Computed values

| Compound | Space group | System | Method | Remark | Result |
|---|---|---|---|---|---|
| (101̄0)-oriented trititanium aluminide surface | No. 194 | 19.7 Å thick film | DFT (LDA) | doubtful: it includes the strain energy of another functional's geometry | specific surface energy 2.3 J/m^2 |
| Hf4ZrBN4 | I4/m | - | DFT (r2SCAN) | - | mass density 12.00 g/cm3; nearest-neighbor distance averaged over all atoms 2.248 Å; lattice parameter a 7.272 Å; c-axis lattice parameter 4.564 Å; Hf–neighbour distance averaged over the 6 closest atoms 2.286 Å; Zr–neighbour distance averaged over the 6 closest atoms 2.327 Å |